## Ni5Al3 [Cmmm, orthorhombic], Va(Al) defect, m2m site (multiplicity 4), a shorter than b
RPBE + dilute-defect thermodynamics with r2SCAN vibrations results
remark: the same calculation in r2SCAN missed its lab check on diffusion in compounds
log₁₀ of the thermal-equilibrium defect concentration per lattice site at 400 °C at exact stoichiometry: -13.1
log10 ceq (per lattice site) at 400 °C, Al-rich by 0.2 at.%: -13.8
log10 ceq (per lattice site) at 400 °C, Ni-rich by 0.2 at.%: -12.4

## amorphous In-Ga oxide (In:Ga = 1:5), 12 O atoms (those within 4 Å of the defect) at interstitial H (charge -1; as H on metal; nearest metals Ga at 1.7 Å, In at 2.0 Å, Ga at 3.1 Å, Ga at 3.2 Å and Ga at 3.2 Å)
r2SCAN meta-GGA results
remark: not checked against measurements; a learned potential made the glass; usually not the lowest form at this charge; includes a lasting rearrangement of the glass; without the cell's charged background, about 0.2 eV higher per unit of positive charge
mean O 1s binding energy shift in the initial-state approximation, relative to the same atoms without the defect: -0.12 eV

## gallium(III) phosphide [F-43m, cubic], Mn solute atom at an Ga lattice site, coherent TB on (111),, rotational twin, charge state -1
PBEsol on r2SCAN geometries results
remark: not checked against measurements
dopant segregation energy at the site closest to the fault plane, taken from the side of the polar fault with the lower dopant energy, negative values meaning segregation is favored: -0.014 eV

## hydroxylated m-ZrO2(-111) with 4.5 × 10¹⁴ bridging OH/cm², reaction O-H* + RuO4 → O-RuO3(OH)*, A = 1.33 nm², P = 10 Pa
transition-state theory on HSE06-D3(BJ)//r2SCAN+rVV10 results
remark: r2SCAN+rVV10 missed its lab check on sticking probabilities; includes a rearrangement of the surface; other bonds change too; the product can fall back, so it assumes a further step that takes 1 s
log10 of the net turnover frequency in s⁻¹ at 150 °C, neglecting competing reactions: -2.0
log10 of the net turnover frequency in s⁻¹ at 250 °C, neglecting competing reactions: -3.0
log10 of the net turnover frequency in s⁻¹ at 350 °C, neglecting competing reactions: -4.6
log10 of the net turnover frequency in s⁻¹ at 450 °C, neglecting competing reactions: -5.7